WC predicts that tetragonal scandium niobate (ScNbO₄) (P4̄m2) (with the lattice vectors of AlNbO₄) has a hole mass (harmonic mean over directions) of 1.160 m_e.
DFT-PBE predicts that a 2D form of SnCdSSe has a calculated band gap of 0.96 eV.
DFT-PBEsol predicts that hexagonal TiNiTl (P6̄2m) has an energy of formation of -0.09 eV/atom.
DFT-PBE predicts that trigonal AgCuAl (P3m1) (under uniaxial strain of +2.4% in the [0001] direction) has a density of states within about 0.2 eV of the Fermi level of 0.308 states/eV per atom and a mean Fermi velocity of 9.249 10⁵ m/s.